Simulation summary

r2SCAN+U run on zeta-vanadium(V) oxide finished: ρ = 3.46 g/cm3, E_hull (compound itself excluded from the hull) = 33 meV per atom [experimental value: V2O5 (Pmmn): density = 3.36 g/cm³ (293 K)]
r2SCAN run on rhombohedral LaAc₂GaN₃ [R-3m] finished: ρ = 7.53 g/cm3, E_hull (compound itself excluded from the hull) = 33 meV per atom, cohesive energy = 5.25 eV/atom, density of states at the Fermi energy = 0.06 per eV per atom
r2SCAN+rVV10 run on orthorhombic Cs₂₀Ag₈BiAu₂Ta₉Te₄₀ [F222] finished: ρ = 5.62 g/cm3, E_hull (compound itself excluded from the hull) = 20 meV per atom, cohesive energy = 3.59 eV/atom
r2SCAN run on triclinic Cs₁₁Sb₃O₁₃ [P1] finished: ρ = 4.26 g/cm3, E_hull (compound itself excluded from the hull) = 48 meV per atom, cohesive energy = 3.53 eV/atom
r2SCAN run on MgIr2S4 [Fd-3m] finished: ρ = 6.82 g/cm3, E_hull (compound itself excluded from the hull) = 32 meV per atom, cohesive energy = 4.78 eV/atom
r2SCAN run on γ-silver(I) tungstate [Fd-3m] finished: ρ = 7.54 g/cm3, E_hull (compound itself excluded from the hull) = 19 meV per atom, cohesive energy = 4.96 eV/atom [experimental value: Ag2WO4 (high-temperature, Pnn2): density = 7.88 g/cm³]
r2SCAN run on YPaAs2 [I41/amd] finished: ρ = 7.94 g/cm3, E_hull (compound itself excluded from the hull) = 25 meV per atom, cohesive energy = 5.55 eV/atom, density of states at the Fermi energy = 0.92 per eV per atom
r2SCAN run on tetragonal Ba₂AgReO₆ [I4/m] finished: ρ = 7.36 g/cm3, E_hull (compound itself excluded from the hull) = -10 meV per atom, cohesive energy = 5.33 eV/atom
r2SCAN+rVV10 run on orthorhombic cadmium silicon phosphide [Pna2₁] finished: ρ = 3.98 g/cm3, E_hull (compound itself excluded from the hull) = -118 meV per atom, cohesive energy = 3.59 eV/atom [experimental value: CdSiP2 (chalcopyrite, I-42d): density = 4 g/cm³]
r2SCAN run on hexagonal aluminum monotelluride [P6₃/mmc] finished: ρ = 3.92 g/cm3, E_hull (compound itself excluded from the hull) = -3 meV per atom, cohesive energy = 3.40 eV/atom
r2SCAN run on hexagonal Pt₃Sn [P-6m2] finished: ρ = 17.89 g/cm3, E_hull (compound itself excluded from the hull) = 54 meV per atom, cohesive energy = 5.41 eV/atom, density of states at the Fermi energy = 0.39 per eV per atom
r2SCAN+rVV10 run on monoclinic Mo₂Te₃Se [Pm] finished: ρ = 7.18 g/cm3, E_hull (compound itself excluded from the hull) = 28 meV per atom, cohesive energy = 4.09 eV/atom, density of states at the Fermi energy = 0.21 per eV per atom
r2SCAN run on SnGe2Si [I-42d] finished: ρ = 4.92 g/cm3, E_hull (compound itself excluded from the hull) = 38 meV per atom, cohesive energy = 3.88 eV/atom
r2SCAN run on BaZr2Si2O [Pmmn] finished: ρ = 5.78 g/cm3, E_hull (compound itself excluded from the hull) = 138 meV per atom, cohesive energy = 5.75 eV/atom, density of states at the Fermi energy = 0.55 per eV per atom
r2SCAN run on hexagonal TaMoSi₂N₅ [P-6m2] finished: ρ = 6.98 g/cm3, E_hull (compound itself excluded from the hull) = 67 meV per atom, cohesive energy = 6.30 eV/atom, density of states at the Fermi energy = 0.09 per eV per atom
r2SCAN run on tetragonal Ti₄WGe₅Sb₅ [P4/nmm] finished: ρ = 8.00 g/cm3, E_hull (compound itself excluded from the hull) = 55 meV per atom, cohesive energy = 4.23 eV/atom, density of states at the Fermi energy = 0.30 per eV per atom